1. amorphous InGaZnO4, In atom (bonded to 6 O; 3.28 Å from the defect) at interstitial H (charge -1; as a hydroxyl; nearest metals Ga at 2.5 Å, Ga at 2.5 Å, Zn at 2.6 Å, Zn at 3.0 Å and In at 3.3 Å): DFT (r2SCAN) (remark: not checked against measurements; a learned potential made the glass; it may ionize in a larger cell; metals trap two of the electrons, and in HSE06 such forms are almost never as stable as charge +1; includes a lasting rearrangement of the glass; without the cell's charged background, about 0.2 eV higher per unit of positive charge; with the core hole its sign may differ) In 1s XPS binding energy shift (initial-state approximation) referenced to the mean of all In sites in the defect-free film 0.36 eV, initial-state In 1s core-level shift (CLS) from the same atom's binding energy in the pristine structure 0.39 eV